Simulation summary

Task: estimate the optB88-vdW result for tetragonal HfRh$_{4}$In$_{2}$Si [P4/mmm].
Answer: ΔH$_{f}$ -0.5 eV atom⁻¹

Q: What does PET-OMat-S (machine-learned potential) give for rhombohedral BaNiCu$_{2}$ [R3m]?
A: The ΔH$_{f}$ is 0.0 eV atom⁻¹.

Task: estimate the r2SCAN result for InZnI3 [C2/m] (remark: doubtful: it includes the strain energy of another functional's geometry).
Answer: ΔH$_{f}$ -0.8 eV atom⁻¹

Task: estimate the rev-vdW-DF2 result for tetragonal HgSn$_{2}$Zn$_{3}$O$_{6}$ [P4mm].
Answer: ΔH$_{f}$ -1.0 eV atom⁻¹

Task: estimate the HSE06 result for Ca2ZrSnPN3 [Pm] (remark: doubtful: it includes the strain energy of another functional's geometry).
Answer: ΔH$_{f}$ -0.8 eV atom⁻¹

Task: estimate the PET-OMat-S+D3(BJ) (machine-learned potential) result for monoclinic MgPbZn$_{2}$Se$_{2}$S$_{2}$ [Cm].
Answer: ΔH$_{f}$ -0.8 eV atom⁻¹

Task: estimate the optPBE-vdW result for tetragonal TiGaPt$_{10}$P$_{2}$ [I4/mmm].
Answer: ΔH$_{f}$ -0.5 eV atom⁻¹

Q: What does PBEsol give for Al3In3Se2S4 [P1]?
A: The ΔH$_{f}$ is -0.7 eV atom⁻¹.

Q: What does r²SCAN+rVV10 give for Sc5GaTe4 [I4/m] (remark: doubtful: it includes the strain energy of another functional's geometry)?
A: The ΔH$_{f}$ is -1.2 eV atom⁻¹.

Q: What does r2SCAN give for Ge3SiC2 [Cm]?
A: The ΔH$_{f}$ is 0.4 eV atom⁻¹.

Q: What does PBEsol give for cubic Ru$_{3}$Ge [Fm$\bar{3}$m]?
A: The ΔH$_{f}$ is 0.2 eV atom⁻¹.

Q: What does r2SCAN give for trigonal Mo$_{2}$CrNbN$_{4}$ [P$\bar{3}$m1]?
A: The ΔH$_{f}$ is -0.7 eV atom⁻¹.

Task: estimate the RPA@r²SCAN result for hexagonal TiFeSn [P6$_{3}$/mmc] (remark: doubtful: it includes the strain energy of another functional's geometry).
Answer: ΔH$_{f}$ -0.2 eV atom⁻¹

Q: What does r2SCAN give for orthorhombic Cu$_{2}$InBSe$_{4}$ [Aem2]?
A: The ΔH$_{f}$ is -0.3 eV atom⁻¹.

Task: estimate the PBEsol result for tetragonal Pb$_{2}$MgSi$_{2}$O$_{7}$ [P$\bar{4}$2$_{1}$m].
Answer: ΔH$_{f}$ -2.4 eV atom⁻¹

Task: estimate the PBEsol result for monoclinic GaAl$_{3}$As$_{2}$P$_{2}$ [Pm].
Answer: ΔH$_{f}$ -0.5 eV atom⁻¹

Task: estimate the SevenNet-0 (machine-learned potential) result for Hf4GaSe8 [F-43m].
Answer: ΔH$_{f}$ -1.2 eV atom⁻¹

Task: estimate the PBEsol result for orthorhombic TiCo$_{6}$Al$_{5}$ [Cmmm].
Answer: ΔH$_{f}$ -0.6 eV atom⁻¹

Q: What does LAK give for InScO3 [R3m]?
A: The ΔH$_{f}$ is -2.9 eV atom⁻¹.

Task: estimate the r2SCAN result for Mg2WO5 [Cmcm].
Answer: ΔH$_{f}$ -2.7 eV atom⁻¹

Q: What does PBEsol give for monoclinic RuCo$_{2}$Ni [Cm]?
A: The ΔH$_{f}$ is 0.1 eV atom⁻¹.

Q: What does PBEsol give for tetragonal NpPd$_{5}$Al$_{2}$ [I4/mmm] (remark: not the ground state)?
A: The ΔH$_{f}$ is -0.6 eV atom⁻¹.

Task: estimate the HSE06 result for monoclinic NaLiScSbS$_{4}$ [P2/m].
Answer: ΔH$_{f}$ -1.3 eV atom⁻¹

Task: estimate the MACE-MPA-0 (machine-learned potential) result for cubic MnRuFeAl [F$\bar{4}$3m] (remark: not the ground state).
Answer: ΔH$_{f}$ -0.3 eV atom⁻¹

Q: What does r2SCAN give for orthorhombic Sn$_{3}$Se$_{4}$ [Pbam] (remark: doubtful: it includes the strain energy of another functional's geometry)?
A: The ΔH$_{f}$ is -0.4 eV atom⁻¹.

Q: What does r2SCAN give for Pd2CuGe [Fm-3m]?
A: The ΔH$_{f}$ is -0.3 eV atom⁻¹.

Q: What does TM give for orthorhombic BaPd [Pnma] (remark: doubtful: it includes the strain energy of another functional's geometry)?
A: The ΔH$_{f}$ is -0.4 eV atom⁻¹.

Task: estimate the mBEEF result for monoclinic KAuCdS$_{2}$ [P2/c].
Answer: ΔH$_{f}$ -0.8 eV atom⁻¹

Task: estimate the PBEsol result for monoclinic Mn$_{2}$Fe$_{2}$Co$_{3}$ [Cm].
Answer: ΔH$_{f}$ 0.1 eV atom⁻¹

Q: What does HSE06 give for orthorhombic Cu$_{3}$Al$_{5}$ [Pmmm] (remark: doubtful: it includes the strain energy of another functional's geometry)?
A: The ΔH$_{f}$ is -0.1 eV atom⁻¹.

Q: What does OFR2 give for trigonal In$_{3}$Al$_{2}$BP$_{6}$ [P3m1]?
A: The ΔH$_{f}$ is -0.2 eV atom⁻¹.

Q: What does BLYP give for orthorhombic Sr$_{2}$Tl$_{2}$Se$_{5}$ [Ima2] (remark: doubtful: it includes the strain energy of another functional's geometry)?
A: The ΔH$_{f}$ is -0.9 eV atom⁻¹.